Q: What does DFT-PBEsol give for a rutile-based superlattice of TiO2 and SnO2 layered parallel to the (001) plane (1 and 1 cation planes in turn, stress-free) (remark: not checked against measurements)?
A: The E − [0.5 E(rutile TiO2) + 0.5 E(rutile SnO2)] is 52.7 meV per formula unit.

Task: estimate the rev-vdW-DF2 result for the elementary step *(CH3)3CN → *CH3C(CH2)(CH3)N + *H on tetragonal-phase MoSi2(110) with mixed Mo/Si termination (remark: this method missed its lab check).
Answer: barrier height from the adsorbed reactant to the transition state 1.11 eV

Q: What does ωB97X-D3(BJ) give for the transition state of the gas-phase ligand exchange Si(CH3)4 + Si2H6 → SiH(CH3)3 + CH3SiH2SiH3 (singlet path)?
A: The Si-C distance (forming bond) is 2.12 Å and the Mayer's bond order for the nascent silicon-carbon bond is 0.62.

Q: What does r2SCAN ΔSCF give for an In atom (neighbours O at 2.02, 2.10, 2.20, 2.37 and 2.42 Å; nearest metal Zn at 3.15 Å; 2.07 Å from the defect) at an O vacancy (charge +2; the missing O was bonded to 2 In and 1 Zn; nearest metals In at 2.1 Å, In at 2.4 Å, Zn at 2.7 Å, Ga at 3.1 Å and Zn at 3.4 Å) in amorphous In-Ga-Zn oxide (In:Ga:Zn = 2:1:2) (remark: not checked against measurements; a learned potential made the glass; without the cell's charged background, about 0.2 eV higher per unit of positive charge)?
A: The indium 3d core-level binding energy minus its mean value in the film without defects is 0.70 eV.

Q: What does r2SCAN+rVV10 with HSE06 band edges give for interstitial Fe in h-BN (P63/mmc) (remark: a lower state may be missing)?
A: The highest stable charge state is 2 e.

Q: What does r2SCAN+rVV10 give for the reaction BH3(g) + H* → BH2* + H2(g) (exchange with a surface group; the two bonds swap partners) at a surface Ge atom on hydrogen-terminated Ge(001)-2×1 surface (2.56 nm² cell)?
A: The interatomic distance of the newly created B-Ge bond in the reaction product is 1.97 Å.

Q: What does LAK on r2SCAN geometries give for an O atom (of a hydroxyl; neighbours Zn at 2.16 Å (which has 6 O), In at 2.19 Å (5 O), Zn at 2.28 Å (5 O); H at 0.974 Å; 0.97 Å from the defect) at interstitial H (charge -1; as a hydroxyl; nearest metals Zn at 2.5 Å, Zn at 2.5 Å, Zn at 2.6 Å, In at 2.7 Å and In at 2.7 Å) in amorphous InGaZnO_x (In/Ga/Zn molar ratio 2/1/3) (remark: such values missed their lab check; a learned potential made the glass; metals trap two of the electrons, and in HSE06 such forms are almost never as stable as charge +1; includes a lasting rearrangement of the glass)?
A: The ¹⁷O quadrupole coupling C_Q (eQV_zz/h) is -6.17 MHz and the asymmetry η_Q of the quadrupole coupling tensor is 0.48.

Task: estimate the DFT-r2SCAN result for interstitial N (N_{i}) in low quartz (silicon dioxide) (net spin 1 μB at charge -2 and 0 μB at charge -3, in a metastable form at charge -2) (remark: one charge is never the lowest (negative U); an unsure charge correction; such energies were too low in their lab check).
Answer: vertical absorption energy for exciting an electron from the defect at charge -3 to the conduction band 3.35 eV and vertical photoluminescence energy for hole capture at charge -3 3.25 eV

Q: What does r2SCAN on r2SCAN+rVV10 geometries give for one N2 molecule in Al2O3 in the amorphous state (at one cell's lowest site, centred 2.38 Å from the nearest atom of the undisturbed glass, closest contact N to Al 2.24 Å) (remark: not checked against measurements; a learned potential made the glass; for the intact gas, which may also react with the glass)?
A: The E_sol (vs. free gas, < 0 if bound) is 0.90 eV.

Task: estimate the r2SCAN on HSE06 geometries result for Mn on the Hf site (MnHf) in m-hafnia (charge +1, spin 2, about C1 symmetry, nucleus: O with 3 Hf at 2.05 to 2.14 Å, 5.19 Å from the atom with the most spin) (remark: the ground state is unsure; the sign means little, as η is near 1).
Answer: ¹⁷O quadrupolar coupling constant C_Q -1.01 MHz

Task: estimate the ωB97X-D3(BJ) result for gaseous Sn(allyl)Me3 (name: (allyl)trimethyltin).
Answer: Hirshfeld charge on Sn 0.51 e, Hirshfeld charge of the allyl group -0.14 e and net Hirshfeld charge of each methyl (CH3) ligand -0.13 e

Q: What does LAK on r2SCAN geometries give for an O atom (bonded to 2 Ga; to 1 In and 2 Ga without the defect; 3.15 Å from the defect) at an O vacancy (charge +2; the missing O was bonded to 2 Ga and 1 Zn; nearest metals Zn at 1.9 Å, Ga at 2.1 Å, Ga at 2.7 Å, In at 3.6 Å and Ga at 3.8 Å) in InGaZnO4 in the amorphous state (remark: such values missed their lab check; a learned potential made the glass; includes a lasting rearrangement of the glass)?
A: The ¹⁷O quadrupole coupling C_Q (eQV_zz/h) is 5.15 MHz.

Task: estimate the DFT-PBEsol result for the Mo monomer on W(110) with a quarter of the first-layer atoms replaced by Ru (remark: not checked against measurements; the added element's arrangement is assumed).
Answer: minimum activation energy for surface diffusion by hopping 1.064 eV

Task: estimate the PBEsol on r2SCAN+rVV10 geometries result for a free-standing (-111) film of 6 cation layers cut from monoclinic (P21/c) ZrO2 (bare) (remark: not checked against measurements).
Answer: E_surf (mean of both faces) 1.08 J m⁻², E_rel (reference: bulk monoclinic P21/c) 249.5 meV per cation and absolute electrostatic potential energy difference between the vacuum regions on either side of the slab 0.00 eV

Task: estimate the DFT-r2SCAN result for Al at the coincidence interface of Rh(111) with β-Si3N4(0001) (substituting for Rh 0.8 Å from the interface plane, one solute atom per 1.56 nm², matched at 25:3 surface cells, rotated by 30°, Si3N4 strained by 2% and 2%) (remark: not checked against measurements; an idealized interface, with no sites tried inside the Si3N4).
Answer: segregation energy ΔE_seg from a bulk Rh substitutional site (negative if bound) -0.28 eV

Q: What does HSE06 on r2SCAN geometries give for a Zn atom (bonded to 4 O; 3.38 Å from the defect) at interstitial H (charge -1; as a hydroxyl; nearest metals Zn at 2.5 Å, Zn at 2.6 Å, Zn at 2.7 Å, Ga at 2.8 Å and Ga at 2.8 Å) in amorphous In-Ga-Zn oxide (In:Ga:Zn = 1:3:6) (remark: such values missed their lab check; a learned potential made the glass; metals trap two of the electrons, and in HSE06 such forms are almost never as stable as charge +1)?
A: The QCC C_Q for Zn-67 is -27.1 MHz.

Task: estimate the rev-vdW-DF2//r2SCAN+rVV10 result for the reaction WCl5 → WCl4* + Cl* on TiN (100), bare (1.16 nm² cell) (remark: r2SCAN+rVV10 missed its lab check on barriers; its electronic state is in doubt).
Answer: activation barrier from the adsorbed state 0.92 eV and E_TS relative to the separated reactants -4.26 eV

Task: estimate the r2SCAN+rVV10//rev-vdW-DF2 result for the SiI* + H* -> HI* + Si* step on the Cu(111) slab (remark: not checked against measurements).
Answer: ΔE of reaction with adsorbates at infinite separation 1.51 eV

Q: What does r2SCAN+rVV10 give for an Al atom (bonded to H and 2 C, and to O of the surface) of intact adsorbed AlHMe2 on OH/H-terminated Si(100)-(2×1) (one of each per dimer, all OH on the same side of the dimer row) (coverage 0.85 per nm²)?
A: The aluminum–hydrogen bond length is 1.64 Å, the minimum Al–C bond length is 1.96 Å, the maximum bond distance r_max(Al–C) is 1.97 Å, the length of the Al-O bond to the substrate is 1.93 Å and the perpendicular height above the outermost heavy atom of the adsorbate-free substrate is 1.4 Å.

Task: estimate the LAK + Boltzmann transport with a constant mean free path result for Cu2InY2 (#127) (r2SCAN structure) (remark: the same calculation in r2SCAN missed its lab check).
Answer: weak-field ordinary Hall coefficient at 295 K with the magnetic field along the a axis 1.23 ×10⁻¹⁰ m³/C, low-field ordinary Hall coeff. (295 K, B ∥ c, n-type negative) 2.11 ×10⁻¹⁰ m³/C and 295 K ordinary Hall coeff. (low field, avg. over directions, − for electrons, + for holes) 1.52 ×10⁻¹⁰ m³/C

Task: estimate the r2SCAN on r2SCAN+rVV10 geometries result for a surface F atom (bonded to 3 Zn; level with the surface's top heavy atom; one of 6 alike) of fluorinated wurtzite ZnO(0001), with 5.6 bridging F per nm² (remark: the slab has an unscreened polarization field).
Answer: ground-state Bader charge of F -0.78 e and Bader charge on F in the core-hole state, including the charge of the hole -0.04 e

Q: What does PW6B95-D3(BJ)//ωB97X-D3(BJ) give for the reaction SnCl4(g) + SiH4(g) → Sn(SiH3)Cl3(g) + HCl(g) (remark: not checked against measurements)?
A: The enthalpy change of the reaction at 298 K is 29.3 kJ mol⁻¹.

Q: What does harmonic transition-state theory on RPBE//rev-vdW-DF2 give for the reaction RuCp2* → Ru(Cp)* + (Cp)* on Ru(0001) precovered with 1.3 (Cp) per nm² (1.59 nm² cell) (remark: DFT didn't follow the whole path; may be too fast, as any rise to the separated fragments isn't counted; the reactant is unbound in this method, so this means little)?
A: The log10 k_fwd (s⁻¹) at 200 °C is -8.9, the log10 k_fwd (s⁻¹) at 300 °C is -5.2 and the log10 k_fwd (s⁻¹) at 400 °C is -2.5.

Q: What does DD-r2SCAN give for Ca on the Si site (CaSi) in 4H-silicon carbide (#186) (in its lowest form at each charge) (remark: not checked against measurements)?
A: The lowest principal value of the defect elastic dipole, q = -2, Fermi energy at the valence-band maximum (expansion positive) is 21.8 eV, the intermediate principal value of the elastic dipole tensor (positive = expansive) for charge state -2, Fermi level at the VBM is 21.8 eV and the highest elastic dipole principal value for the defect with charge -2, Fermi level at the top of the valence band (expansion positive) is 23.0 eV.